DFT results

freestanding (001)-oriented ZrO2 thin film 6 cation layers thick, cut from the ferroelectric orthorhombic Pca2_1 phase, c-polar, 1×2 cell, 2 OH⁻ on the +P face and 2 H⁺ on the −P face, 1 Ta-for-Zr and 1 N-for-O per 53 Å² cell, dopants placed mid-slab / r²SCAN on r²SCAN+rVV10 geometries (remark: not checked against measurements) / dissolution energy of monoclinic TaON in the host, releasing monoclinic ZrO2 0.451 eV per Ta
free-standing (001) slab of antipolar orthorhombic (Pbca) Hf0.5Zr0.5O2 with 6 cation layers, indexed on a 10.0 × 5.2 × 5.1 Å cell, Hf and Zr in alternate planes, bare, doped with 1 Si for Hf per 53 Å² cell, dopants in the second cation layer / one-shot HSE06 on r²SCAN+rVV10 orbitals and geometries (remark: the same calculation in r2SCAN+rVV10 missed its lab check) / segregation energy relative to the film center (negative = favorable) -1.495 eV per Si
ordered Mg0.25Zn0.75Se [P-43m], B on the Se site (B_Se), ordered alloy / DFT-r2SCAN (remark: the spin is unsure; this charge state isn't settled) / local magnetic moment on the B atom in charge state -2, within its PAW sphere 0.27 μ_B
amorphous 5:1:6 indium-gallium-zinc oxide, O atom (of a hydroxyl; neighbours Zn at 2.05 Å (which has 4 O), In at 2.18 Å (6 O), In at 2.22 Å (5 O); H at 1.020 Å; 1.02 Å from the defect) at interstitial H (charge +1; as a hydroxyl; nearest metals Zn at 2.2 Å, In at 2.5 Å, Zn at 2.5 Å, In at 2.5 Å and In at 2.6 Å) / HSE06 on r²SCAN geometries (remark: such values missed their lab check; a learned potential made the glass) / ¹⁷O quadrupole coupling constant (C_Q) -3.18 MHz / asymmetry parameter η of the electric field gradient tensor 0.48
OH-terminated m-ZrO2(001) (7.5 bridging OH nm⁻²), Hf atom (in C4H13HfN2O; bonded to 2 N and O, and to 3 O of the surface) of the adsorbed product of the step O-Hf(NMe2)3* + H2O → O-Hf(NMe2)2(OH)* + HNMe2 (earlier: Hf(NMe2)4 binds at O-H and loses NMe2 as HNMe2), coverage 0.93 × 10¹⁴ cm⁻² / r²SCAN+rVV10 (remark: the product may have lower forms) / length of the shortest hafnium–nitrogen bond 2.06 Å / largest bonded Hf–N distance 2.07 Å / Hf-O bond distance 2.08 Å / closest Hf–O contact distance to the surface 2.17 Å / maximum bond length r_max(Hf–O_surf) 2.21 Å / height above the topmost non-hydrogen atom of the adsorbate-free surface 1.1 Å
amorphous In-Zn oxide (In:Zn = 1:5), O atom (bonded to 1 In and 3 Zn; 3.29 Å from the defect) at interstitial H (charge -1; as a hydroxyl; nearest metals Zn at 2.4 Å, Zn at 2.5 Å, Zn at 2.7 Å, Zn at 2.8 Å and Zn at 2.8 Å) / DFT-r2SCAN (remark: such values missed their lab check; a learned potential made the glass; it may ionize in a larger cell; metals trap two of the electrons, and in HSE06 such forms are almost never as stable as charge +1) / ¹⁷O quadrupole coupling constant (C_Q) -1.92 MHz / asymmetry parameter η of the electric field gradient tensor 0.73
the reaction CH3NH2* → CH3* + NH2* on Al/Ru-terminated RuAl(110) / RPBE//rev-vdW-DF2 / ETS − EIS, with the adsorbed reactant as initial state 2.29 eV / apparent activation energy relative to the gas-phase reactant 1.66 eV
bare (110)-oriented NiAl surface, ordered monolayer of the phosphonic acid C6H2F5O3P (R-PO(OH)2 → RPO3H* + ½ H2, R = pentafluorophenyl) / optB88-vdW on rev-vdW-DF2 geometries (remark: not checked against measurements; a small difference, which magnifies errors) / ΔE per added molecule (2.89 → 3.46 molecules/nm², ΔE < 0 favorable) -2.8 eV / ΔE per added molecule (3.46 → 4.33 molecules/nm², ΔE < 0 favorable) -2.8 eV